{"compound": "Pd3B2", "space_group": "R-3c, rhombohedral", "method": "vdW-DF-C09", "average volume per atom [Å³/atom]": 11.8}
{"compound": "CdSn2I6", "space_group": "C2/m, monoclinic", "system": "+1% strain applied along the [100] axis", "method": "r2SCAN+rVV10", "average volume per atom [Å³/atom]": 39.4}